* barium trisulfide (BaS3) (#41), (010) face, 8.6-Å-thick slab: HSE06 hybrid DFT mean NN distance 2.329 Å, vertical distance between the film's topmost and bottommost nuclei 7.103 Å, closest atom–atom distance 2.059 Å
* SrMgAg2Zn2 (#164), (10-10) face, 11.7-Å-thick slab: r2SCAN meta-GGA mean NN distance 2.763 Å, vertical distance between the film's topmost and bottommost nuclei 10.35 Å, closest atom–atom distance 2.563 Å
* titanium disulfide (TiS2) (#160), two-dimensional structure, 2-layer: r²SCAN+D3(BJ) mean NN distance 2.436 Å, thickness d from the bottommost to the topmost atom 9.027 Å, mean interlayer distance 6.031 Å
* CrIr3 (#221), (111) face, 8.7-Å-thick slab: GGA-PBEsol mean NN distance 2.559 Å, vertical distance between the film's topmost and bottommost nuclei 6.432 Å, closest atom–atom distance 2.521 Å
* Ta2Ge (#140), (101) face, 10.0-Å-thick slab: r2SCAN meta-GGA mean NN distance 2.600 Å, vertical distance between the film's topmost and bottommost nuclei 8.721 Å, closest atom–atom distance 2.544 Å
* Ru3CuAl2 (#164), (10-10) face, 3.6-Å-thick slab: r2SCAN meta-GGA mean NN distance 2.434 Å, vertical distance between the film's topmost and bottommost nuclei 2.698 Å, closest atom–atom distance 2.370 Å
* Ni5In3Sn2 (#63), (010) face, 12.7-Å-thick slab: r2SCAN meta-GGA mean NN distance 2.581 Å, vertical distance between the film's topmost and bottommost nuclei 11.48 Å, closest atom–atom distance 2.509 Å
* HgZnSe2 (Pna21), (100) surface, 14.3 Å film: HSE06 hybrid DFT mean NN distance 2.482 Å, vertical distance between the film's topmost and bottommost nuclei 12.60 Å, closest atom–atom distance 2.352 Å
* BaAgP (#194), (11-20) face, 8.9-Å-thick slab: HSE06 hybrid DFT mean NN distance 2.729 Å, vertical distance between the film's topmost and bottommost nuclei 6.721 Å, closest atom–atom distance 2.447 Å
* Nb3Al8 (#12), (100) face, 4.6-Å-thick slab: r2SCAN meta-GGA mean NN distance 2.660 Å, vertical distance between the film's topmost and bottommost nuclei 3.620 Å, closest atom–atom distance 2.586 Å
* InMnF3 (#40), (100) face, 4.1-Å-thick slab: HSE06 hybrid DFT (remark: not the ground state) mean NN distance 2.023 Å, vertical distance between the film's topmost and bottommost nuclei 2.414 Å, closest atom–atom distance 1.957 Å
* Zr3GaO (#63), (100) face, 5.2-Å-thick slab: r2SCAN meta-GGA mean NN distance 2.324 Å, vertical distance between the film's topmost and bottommost nuclei 3.833 Å, closest atom–atom distance 2.191 Å
* ScNi2Cu4 (#139), (101) face, 3.7-Å-thick slab: r2SCAN meta-GGA mean NN distance 2.404 Å, vertical distance between the film's topmost and bottommost nuclei 2.287 Å, closest atom–atom distance 2.287 Å
* Sc4TiIn5 (#123), (101) face, 9.3-Å-thick slab: r2SCAN meta-GGA (remark: doubtful) mean NN distance 2.998 Å, vertical distance between the film's topmost and bottommost nuclei 8.622 Å, closest atom–atom distance 2.747 Å
* YRhAu2 (#139), (100) face, 6.0-Å-thick slab: r2SCAN meta-GGA mean NN distance 2.829 Å, vertical distance between the film's topmost and bottommost nuclei 4.057 Å, closest atom–atom distance 2.798 Å
* V3Al (P4/mmm), (110) surface, 10.8 Å film: r2SCAN meta-GGA mean NN distance 2.519 Å, vertical distance between the film's topmost and bottommost nuclei 8.918 Å, closest atom–atom distance 2.424 Å
* Ga2Ti2O7 (#14), (010) face, 14.7-Å-thick slab: HSE06 hybrid DFT mean NN distance 1.809 Å, vertical distance between the film's topmost and bottommost nuclei 13.85 Å, closest atom–atom distance 1.712 Å
* Ba2Bi2S5 (#12), (100) face, 11.8-Å-thick slab: HSE06 hybrid DFT mean NN distance 2.781 Å, vertical distance between the film's topmost and bottommost nuclei 9.181 Å, closest atom–atom distance 2.593 Å
* Ca3Ag3As2Sb (#189), (10-10) face, 6.2-Å-thick slab: r2SCAN meta-GGA mean NN distance 2.753 Å, vertical distance between the film's topmost and bottommost nuclei 5.213 Å, closest atom–atom distance 2.607 Å
* Mg2Pb3S3Se2 (#160), (11-20) face, 4.0-Å-thick slab: HSE06 hybrid DFT mean NN distance 2.585 Å, vertical distance between the film's topmost and bottommost nuclei 2.162 Å, closest atom–atom distance 2.464 Å
* MoVSeTe3 (#12), two-dimensional structure, 1 ML: rVV10 mean NN distance 2.635 Å, thickness d from the bottommost to the topmost atom 3.680 Å, a 3.529 Å, lattice constant b 6.163 Å
* HgGa4As4S (#160), (11-20) face, 4.0-Å-thick slab: HSE06 hybrid DFT mean NN distance 2.397 Å, vertical distance between the film's topmost and bottommost nuclei 2.813 Å, closest atom–atom distance 2.392 Å
* ScIrGa2 (Cmcm), (110) surface, 3.8 Å film: r2SCAN meta-GGA mean NN distance 2.429 Å, vertical distance between the film's topmost and bottommost nuclei 2.521 Å, closest atom–atom distance 2.342 Å
* Hf5SnSb2 (I4/mcm), (101) surface, 12.5 Å film: r2SCAN meta-GGA mean NN distance 2.889 Å, vertical distance between the film's topmost and bottommost nuclei 10.89 Å, closest atom–atom distance 2.844 Å